Calculated properties

At the HSE06 ΔSCF level, an O atom (bonded to 1 Si at 1.65 Å and 2 Ga at 1.96 to 2.11 Å; 0.1 Å into the amorphous SiO2 from the interface) in a stack of SiO2 (amorphous) on Ga2O3(001) (β phase) (remark: atoms' shifts narrowly missed their lab check; one small model of the interface; includes this model's interface dipole) shows a ΔBE of O 1s (reference: mean line inside β-Ga2O3) of 0.76 eV.
At the LAK ΔSCF on r2SCAN geometries level, an O atom (neighbours In at 2.13 Å (which has 4 O), In at 2.21 Å (5 O), In at 2.38 Å (6 O), In at 2.40 Å (5 O); 2.5 Å from the defect) at an O vacancy (charge +2; the missing O was bonded to 4 In; nearest metals In at 2.3 Å, In at 2.5 Å, In at 2.5 Å, In at 3.1 Å and In at 3.6 Å) in amorphous In-Ga-Zn oxide (In:Ga:Zn = 10:1:1) (remark: not checked against measurements; a learned potential made the glass; without the cell's charged background, about 0.2 eV higher per unit of positive charge) shows an O 1s core-level binding energy shift relative to the O average in the defect-free film of 0.44 eV.
According to r2SCAN ΔSCF on HSE06 geometries, an O atom (bonded to 2 Zr at 2.11 to 2.24 Å and 2 Hf at 2.15 to 2.17 Å; 2.5 Å from the defect's centre; 5.2 Å into the orthorhombic Hf0.5Zr0.5O2 from the interface) at an O vacancy (charge -2; 4.5 Å into the orthorhombic Hf0.5Zr0.5O2 from the interface) in a stack of orthorhombic Hf0.5Zr0.5O2(100) film on an amorphous SiO2 substrate (remark: atoms' shifts narrowly missed their lab check; one small model of the interface; the alloy is an ordered stand-in) has a chemical shift of the O 1s line relative to its mean in defect-free orthorhombic Hf0.5Zr0.5O2 of 0.16 eV.
According to PBEsol ΔSCF on r2SCAN geometries, F on O's site next to N on O's site in hexagonal La2O3 (P-3m1) (charge 0, on the O site with 6 La at 2.73 Å and the O site with 4 La at 2.37 to 2.45 Å, atom: O with 4 La at 2.31 to 2.46 Å, 4.9 Å from the defect) (remark: such values missed their lab check) has an O 1s core-level shift relative to the same site in the perfect crystal of 0.11 eV and an O 1s XPS chemical shift vs. the mean of all oxygen sites in the defect-free crystal of 0.24 eV.
At the HSE06 ΔSCF on r2SCAN geometries level, the beryllium-oxygen pair (Be_Si–O_C) in 4H-silicon carbide (4H polytype, charge 0, on the C site with 4 Si at 1.88 to 1.90 Å and the Si site with 4 C at 1.88 to 1.89 Å, atom: O with 3 Si at 1.86 Å, part of the defect) (remark: such values missed their lab check) shows an O 1s core-level binding energy shift relative to substitutional O on the C site in charge state +2 of -1.02 eV.
According to r2SCAN ΔSCF on HSE06 geometries, an O atom (bonded to 2 Si at 1.61 to 1.67 Å with an angle of 135°; 3.3 Å from the defect's centre; 0.8 Å into the amorphous SiO2 from the interface) at a Si dangling bond (backed by three Si) (charge -1; 0.5 Å into the Si from the interface) in a stack of Si(001)–SiO2 interface subjected to a biaxial compression of 1.5% (remark: atoms' shifts narrowly missed their lab check; one small model of the interface) has a ΔEB(O 1s) relative to the same atom in the defect-free system of -0.56 eV.
At the PBEsol ΔSCF on HSE06 geometries level, an O atom (bonded to 1 H at 1.02 Å and 2 Al at 1.75 to 1.81 Å; bonded to the added H; 3.6 Å into the amorphous Al2O3 from the interface) at interstitial H (charge +1; 4.1 Å into the amorphous Al2O3 from the interface) in a stack of amorphous Al2O3 on amorphous In3GaZn2O8 (remark: atoms' shifts narrowly missed their lab check; one small model of the interface; includes a wider rearrangement of the stack) shows an O 1s binding energy shift relative to the average inside the defect-free amorphous Al2O3 of 1.22 eV, an initial-state part of ΔEB(O 1s) w.r.t. the mean EB of interior sites in amorphous Al2O3 with the defect absent of 0.88 eV and a core-hole screening part of the oxygen 1s XPS peak shift from the mean position inside the defect-free amorphous Al2O3 layer of 0.34 eV.
According to r2SCAN ΔSCF, an O atom (of a hydroxyl; neighbours Zn at 1.98 Å (which has 4 O), In at 2.15 Å (5 O), Zn at 2.20 Å (4 O); H at 1.004 Å; 1.0 Å from the defect) at interstitial H (charge +1; as a hydroxyl; nearest metals Zn at 2.5 Å, Zn at 2.5 Å, In at 2.6 Å, Zn at 2.9 Å and Zn at 2.9 Å) in amorphous In-Zn mixed oxide with a molar In-to-Zn ratio of 1:1 (remark: a learned potential made the glass; without the cell's charged background, about 0.2 eV higher per unit of positive charge) has an O 1s core-level binding energy shift relative to the O average in the defect-free film of 1.91 eV.
According to r2SCAN ΔSCF, the aluminum-vacancy pair (Al_Y–v_O) in bixbyite yttrium oxide (charge +2, on the Y site with 6 O at 2.25 to 2.33 Å, atom: O with 1 Al at 1.85 Å and 3 Y at 2.30 to 2.62 Å, 1.9 Å from the defect) (remark: such values missed their lab check) has an O 1s core-electron binding energy shift (ΔCEBE) relative to the pristine lattice of 1.13 eV, an O 1s initial-state CLS vs. defect-free bulk of 1.06 eV and a ΔEB(O 1s) due to final-state effects (vs. the pristine host) of 0.07 eV.
At the r2SCAN ΔSCF on r2SCAN+rVV10 geometries level, an O atom (in C9H17N2O3Zr; bonded to 2 O) of the adsorbed product of the step O-Zr(C5H5)(NMe2)2* + O3 → O-Zr(C5H5)(NMe2)(NMeCH2-OOOH)* (earlier: ZrCp(NMe2)3 binds at O-H and loses NMe2 as HNMe2) on OH-terminated m-ZrO2(-111) (4.5 bridging OH nm⁻²) (adsorbed at an areal density of 0.75/nm²) (remark: not checked against measurements; the product may have lower forms; less sure, as electrons probably drifted into a level that the hole pulls down) shows a ΔEB(O 1s) vs. gaseous O3 (O bonded to 2 O) of -8.00 eV and a screening (final-state) part of the O 1s binding-energy shift vs. O bonded to 2 O in O3(g) of -3.24 eV.
According to HSE06 ΔSCF, an O atom (bonded to 3 Al at 1.78 to 1.93 Å; 2.3 Å from the defect's centre; 4.3 Å into the amorphous Al2O3 from the interface) at an O vacancy (charge 0; 2.6 Å into the amorphous Al2O3 from the interface) in a stack of Al2O3 (amorphous) on Ga2O3(-201) (β phase) (remark: atoms' shifts narrowly missed their lab check; one small model of the interface; the glass has partly ordered) has a ΔEB(O 1s) relative to the same atom in the defect-free system of 0.15 eV.
According to PBEsol ΔSCF on HSE06+D3(BJ) geometries, an O atom (bonded to 3 Si at 1.76 to 1.80 Å; 4.4 Å from the defect's centre; 5.5 Å into the amorphous SiO2 from the interface) at an O vacancy (charge +2; 1.8 Å into the amorphous SiO2 from the interface) in a stack of non-crystalline SiO2 on top of a single MoS2 monolayer (remark: atoms' shifts narrowly missed their lab check; one small model of the interface; includes a wider rearrangement of the stack) has a ΔEB(O 1s) relative to the same atom in the defect-free system of 3.15 eV, a ΔEB^initial(O 1s) vs. the same atom without the defect of 3.65 eV and a final-state contribution to the O 1s core-level shift relative to the same atom without the defect of -0.50 eV.
According to HSE06 ΔSCF on r2SCAN geometries, Ga on Si's site next to interstitial K in α-quartz SiO2 (P3221) (charge 0, atom: O with 1 Si at 1.59 Å, 1 Ga at 1.85 Å and 1 K at 2.38 Å, 1.8 Å from the defect) (remark: such values missed their lab check) has an O 1s core-electron binding energy shift (ΔCEBE) relative to the pristine lattice of -1.27 eV.
At the PBEsol ΔSCF on HSE06+D3(BJ) geometries level, an O atom (bonded to 3 Hf at 2.11 to 2.18 Å; 2.3 Å from the defect's centre; 6.3 Å into the amorphous HfO2 from the other interface) at an O vacancy (charge +2; 6.2 Å into the amorphous HfO2 from the interface) in a stack of non-crystalline HfO2 on top of a single WS2 monolayer (remark: atoms' shifts narrowly missed their lab check; one small model of the interface; includes a wider rearrangement of the stack) shows a ΔEB(O 1s) relative to the same atom in the defect-free system of -0.43 eV, a ΔEB^initial(O 1s) vs. the same atom without the defect of -0.24 eV and a final-state contribution to the O 1s core-level shift relative to the same atom without the defect of -0.19 eV.
According to r2SCAN ΔSCF on HSE06 geometries, an O atom (bonded to 3 Al at 1.83 to 1.86 Å; 2.4 Å from the defect's centre; 4.7 Å into the amorphous Al2O3 from the interface) at an O vacancy (charge 0; 3.7 Å into the amorphous Al2O3 from the interface) in a stack of a-Al2O3/a-SiO2 stack (remark: atoms' shifts narrowly missed their lab check; one small model of the interface) has an O 1s binding energy shift relative to the average inside the defect-free amorphous Al2O3 of -0.31 eV.
At the HSE06 ΔSCF on r2SCAN geometries level, an O atom (of a hydroxyl; neighbours In at 2.21 Å (which has 5 O), In at 2.22 Å (4 O); H at 0.987 Å; 0.99 Å from the defect) at interstitial H (charge -1; as a hydroxyl; nearest metals In at 2.5 Å, In at 2.6 Å, In at 2.8 Å, In at 3.0 Å and In at 3.3 Å) in amorphous In-Ga oxide (In:Ga = 3:1) (remark: a learned potential made the glass; it may ionize in a larger cell; metals trap two of the electrons, and in HSE06 such forms are almost never as stable as charge +1; without the cell's charged background, about 0.2 eV higher per unit of positive charge) shows an O 1s core-level binding energy shift relative to the O average in the defect-free film of 1.26 eV.
According to RPBE ΔSCF on r2SCAN+rVV10 geometries, an O atom (bonded to Mo, and to Cu of the surface) of intact adsorbed MoO2Cl2 on bare Cu(100) (coverage 0.99 per nm²) (remark: not checked against measurements; at best metastable, as a reacted form is lower) has an O 1s binding energy shift relative to O bonded to Mo in gas-phase MoO2Cl2 (work function of the adsorbate-free surface added) of -3.49 eV.
At the r2SCAN ΔSCF level, an O atom (of a hydroxyl; neighbours Zn at 2.15 Å (which has 4 O), In at 2.22 Å (6 O), Zn at 2.33 Å (5 O); H at 0.968 Å; 0.97 Å from the defect) at interstitial H (charge -1; as a hydroxyl; nearest metals Zn at 2.5 Å, Zn at 2.8 Å, In at 2.8 Å, In at 2.8 Å and Zn at 2.8 Å) in amorphous oxide with a metal composition of In:Ga:Zn = 5:1:3 (remark: a learned potential made the glass; it may ionize in a larger cell; metals trap two of the electrons, and in HSE06 such forms are almost never as stable as charge +1; includes a lasting rearrangement of the glass; without the cell's charged background, about 0.2 eV higher per unit of positive charge) shows an O 1s core-level binding energy shift relative to the O average in the defect-free film of 1.16 eV.
At the HSE06 ΔSCF on r2SCAN geometries level, an O atom (neighbours In at 2.15 Å (which has 5 O), In at 2.15 Å (6 O), In at 2.15 Å (5 O)) in amorphous In-Ga mixed oxide with a molar In-to-Ga ratio of 1:1 (pristine, quenched model 6) (remark: not checked against measurements; a learned potential made the glass) shows an O 1s core-level binding energy shift relative to the O average in the defect-free film of -0.36 eV.
At the r2SCAN ΔSCF on HSE06 geometries level, an O atom (bonded to 1 Al at 1.74 Å, 1 Zn at 1.97 Å and 1 In at 2.18 Å; 3.1 Å from the defect's centre; 2.0 Å into the amorphous InGa3Zn2O8 from the interface) at an O vacancy with added S (charge 0; 0.6 Å into the amorphous Al2O3 from the interface) in a stack of a-Al2O3/a-InGa3Zn2O8 stack (remark: atoms' shifts narrowly missed their lab check; one small model of the interface; includes a wider rearrangement of the stack) shows an O 1s binding energy shift relative to the average inside the defect-free amorphous InGa3Zn2O8 of -0.33 eV.
According to LAK ΔSCF on r2SCAN geometries, an O atom (of a hydroxyl; neighbours In at 2.26 Å (which has 6 O), In at 2.32 Å (6 O); H at 0.973 Å; 0.97 Å from the defect) at interstitial H (charge +1; as a hydroxyl; nearest metals In at 2.5 Å, Ga at 2.6 Å, In at 2.6 Å, Ga at 2.8 Å and In at 2.8 Å) in amorphous In-Ga oxide (In:Ga = 2:1) (remark: a learned potential made the glass; without the cell's charged background, about 0.2 eV higher per unit of positive charge) has an O 1s core-level binding energy shift relative to the O average in the defect-free film of 1.41 eV.
According to HSE06 ΔSCF on r2SCAN+rVV10 geometries, an O atom (in C3NiO3; bonded to C; one of 3 alike) of the adsorbed product of the step Ni(CO)4 → Ni(CO)3* + CO on hydroxylated α-Al2O3(0001), with 15.3 bridging OH per nm² (coverage 0.73 per nm²) (remark: not checked against measurements; the product may have lower forms; less sure, as electrons probably drifted into a level that the hole pulls down) has an O 1s binding energy shift relative to O bonded to C in gas-phase Ni(CO)4 of -2.07 eV.
At the HSE06 ΔSCF on r2SCAN geometries level, an O atom (of a hydroxyl; neighbours Zn at 2.02 Å (which has 4 O), Zn at 2.08 Å (4 O), In at 2.46 Å (5 O); H at 0.989 Å; 0.99 Å from the defect) at interstitial H (charge +1; as a hydroxyl; nearest metals Zn at 2.2 Å, Zn at 2.4 Å, Ga at 2.4 Å, In at 2.7 Å and Zn at 2.8 Å) in amorphous oxide with a metal composition of In:Ga:Zn = 1:3:6 (remark: a learned potential made the glass; without the cell's charged background, about 0.2 eV higher per unit of positive charge) shows an O 1s core-level binding energy shift relative to the O average in the defect-free film of 1.39 eV.
According to LAK ΔSCF on r2SCAN geometries, an O atom (bonded to 1 Al at 1.82 Å and 2 Hf at 2.06 to 2.10 Å; bonded to the added Al; 1.8 Å into the monoclinic HfO2(001) from the electrode's outer plane) at Al on Ti's site (in the electrode's outer plane) in a stack of Ti3AlC(001)/m-HfO2(001)/Ti3AlC(001) stack (remark: atoms' shifts narrowly missed their lab check; one small model of the interface; the stack's own moments are left out; the shift's zero is unsure by a few tenths of an eV) has an O 1s CLS vs. the average BE 3–5.5 Å from the metal in defect-free m-HfO2(001) of -0.73 eV.
According to HSE06 ΔSCF, an O atom (bonded to 3 Si at 1.80 to 1.90 Å; 2.6 Å from the defect's centre; 0.4 Å into the 4H-SiC from the interface at the C face (000-1) of 4H-SiC) at a Si vacancy (charge +1; spin moment 1 μB; 1.4 Å into the 4H-SiC from the interface at the C face (000-1) of 4H-SiC) in a stack of SiO2 on the polar faces of 4H-SiC (remark: atoms' shifts narrowly missed their lab check; one small model of the interface; the mean of any spin-split line; atoms move off their sites) has a ΔEB(O 1s) relative to the same atom in the defect-free system of 1.95 eV.
According to HSE06 ΔSCF on r2SCAN geometries, the scandium-zirconium pair (Sc_Hf–Zr_Hf) in monoclinic hafnium oxide (charge -1, atom: O with 1 Zr at 2.02 Å, 1 Sc at 2.07 Å and 1 Hf at 2.10 Å, 2.0 Å from the defect) (remark: such values missed their lab check) has an O 1s core-level shift relative to the same site in the perfect crystal of -0.57 eV and an O 1s XPS chemical shift vs. the mean of all oxygen sites in the defect-free crystal of -0.83 eV.
According to HSE06 ΔSCF, an O atom (bonded to 1 Al at 1.82 Å and 2 Zr at 2.09 to 2.11 Å; 0.2 Å from the defect's centre; at the interface) at an O vacancy (charge +1; spin moment 1 μB; 0.1 Å into the amorphous Al2O3 from the interface) in a stack of a-ZrO2/a-Al2O3 stack (remark: atoms' shifts narrowly missed their lab check; one small model of the interface; the mean of any spin-split line; atoms move off their sites; the defect has rebonded away from its first site) has a ΔEB(O 1s) relative to the same atom in the defect-free system of 1.31 eV.
According to r2SCAN ΔSCF on r2SCAN+rVV10 geometries, an O atom (in O2Ru; bonded to Ru, and to Si of the surface) of reacted RuO4 (split into ClO2Ru (with Cl from the slab, on Si) and 2 × O (on Si)) on Si(111), with one Cl on each top Si atom (coverage 0.87 per nm²) (remark: not checked against measurements; other products may be lower; less sure, as electrons probably drifted into a level that the hole pulls down) has an O 1s binding energy shift relative to O bonded to Ru in gas-phase RuO4 of -2.72 eV and a final-state term of ΔBE(O 1s) vs. gas-phase RuO4 (reference O bonded to Ru) of -1.36 eV.
At the LAK ΔSCF on r2SCAN geometries level, an O atom (neighbours Ga at 1.82 Å (which has 4 O), In at 2.11 Å (6 O), In at 2.19 Å (5 O)) in amorphous oxide with a metal composition of In:Ga:Zn = 3:1:1 (pristine, quenched model 7) (remark: not checked against measurements; a learned potential made the glass) shows an O 1s core-level binding energy shift relative to the O average in the defect-free film of 0.63 eV.
According to PBEsol ΔSCF on r2SCAN+rVV10 geometries, an O atom (bonded to Ru, and to Si of the surface; one of 2 alike) of intact adsorbed RuO4 on Si0.5Ge0.5(100) with Si–OH and Ge–H on every dimer, alternating sides along the dimer row (adsorbed at an areal density of 0.82/nm²) (remark: not checked against measurements; one random arrangement of the alloy; at best metastable, as a reacted form is lower; a bond of the surface opens; less sure, as electrons probably drifted into a level that the hole pulls down) has an O 1s binding energy shift relative to O bonded to Ru in gas-phase RuO4 of -4.38 eV.
According to PBEsol ΔSCF on r2SCAN geometries, an added O atom (bonded to 6 W at 1.96 to 2.68 Å; 3.6 Å into the electrode from the electrode's outer plane) at interstitial O (3.6 Å into the electrode from the electrode's outer plane) in a stack of W(110)/a-SiO2/W(110) (+1.8 O/nm²) (remark: atoms' shifts narrowly missed their lab check; one small model of the interface; the stack has a lower, rebuilt form; the shift's zero is unsure by a few tenths of an eV; includes this model's interface dipole) has an O 1s BE shift (reference: mean peak position in defect-free amorphous SiO2, 3–5.5 Å from the metal) of -0.29 eV, a frozen-orbital (initial-state) contribution to the O 1s BE shift relative to the mean line of defect-free amorphous SiO2 at 3–5.5 Å from the metal of 1.91 eV and an O 1s ΔBE, final-state part (ref. mean line 3–5.5 Å from the metal in defect-free a-SiO2) of -2.20 eV.
According to r2SCAN ΔSCF, an O atom (of a hydroxyl; neighbours Ga at 1.91 Å (which has 4 O), Zn at 2.19 Å (4 O), In at 2.37 Å (6 O); H at 0.989 Å; 0.99 Å from the defect) at interstitial H (charge +1; as a hydroxyl; nearest metals Ga at 2.3 Å, Zn at 2.3 Å, Ga at 2.4 Å, Ga at 2.5 Å and In at 2.8 Å) in amorphous oxide with a metal composition of In:Ga:Zn = 1:4:1 (remark: a learned potential made the glass; without the cell's charged background, about 0.2 eV higher per unit of positive charge) has an O 1s core-level binding energy shift relative to the O average in the defect-free film of 1.44 eV.